DFT results

Ni2PdSi [Cmcm]
functional: r2SCAN
volume-normalized absorption cross section of a small nanosphere in water (400–700 nm): 20 μm²/μm³
volume-normalized absorption cross section of a small nanosphere in water (700–1350 nm): 5.6 μm²/μm³

NaCaRh4Ge4 [P4/mmm]
functional: r2SCAN
volume-normalized absorption cross section of a small nanosphere in water (400–700 nm): 19 μm²/μm³
volume-normalized absorption cross section of a small nanosphere in water (700–1350 nm): 7.3 μm²/μm³

Ga3CuPd12 [P4/mmm]
functional: r2SCAN
volume-normalized absorption cross section of a small nanosphere in water (400–700 nm): 16 μm²/μm³
volume-normalized absorption cross section of a small nanosphere in water (700–1350 nm): 4.5 μm²/μm³

NiMg4La [Pmma]
functional: r2SCAN
volume-normalized absorption cross section of a small nanosphere in water (400–700 nm): 20 μm²/μm³
volume-normalized absorption cross section of a small nanosphere in water (700–1350 nm): 4.9 μm²/μm³

Ba6PtAu5 [Cmmm]
functional: r2SCAN
volume-normalized absorption cross section of a small nanosphere in water (400–700 nm): 24 μm²/μm³
volume-normalized absorption cross section of a small nanosphere in water (700–1350 nm): 17 μm²/μm³

Cu4BaSb2 [R-3m]
functional: r2SCAN
volume-normalized absorption cross section of a small nanosphere in water (400–700 nm): 13 μm²/μm³
volume-normalized absorption cross section of a small nanosphere in water (700–1350 nm): 6.5 μm²/μm³

PtPdLa4I2 [P2/m]
functional: r2SCAN+rVV10
volume-normalized absorption cross section of a small nanosphere in water (400–700 nm): 23 μm²/μm³
volume-normalized absorption cross section of a small nanosphere in water (700–1350 nm): 8.8 μm²/μm³

ZrCaAs [I4/mmm]
functional: r2SCAN
volume-normalized absorption cross section of a small nanosphere in water (400–700 nm): 18 μm²/μm³
volume-normalized absorption cross section of a small nanosphere in water (700–1350 nm): 9.1 μm²/μm³

Mg17Sr2 [P63/mmc]
functional: r2SCAN
volume-normalized absorption cross section of a small nanosphere in water (400–700 nm): 9.7 μm²/μm³
volume-normalized absorption cross section of a small nanosphere in water (700–1350 nm): 2.6 μm²/μm³

GaSiTe4 [I-4]
functional: r2SCAN+rVV10
volume-normalized absorption cross section of a small nanosphere in water (400–700 nm): 6.2 μm²/μm³
volume-normalized absorption cross section of a small nanosphere in water (700–1350 nm): 11 μm²/μm³

In7Ag5Ca [Imm2]
functional: r2SCAN
volume-normalized absorption cross section of a small nanosphere in water (400–700 nm): 11 μm²/μm³
volume-normalized absorption cross section of a small nanosphere in water (700–1350 nm): 2.4 μm²/μm³

SnBaAs2 [I4/mcm]
functional: r2SCAN+rVV10
volume-normalized absorption cross section of a small nanosphere in water (400–700 nm): 6.4 μm²/μm³
volume-normalized absorption cross section of a small nanosphere in water (700–1350 nm): 0.41 μm²/μm³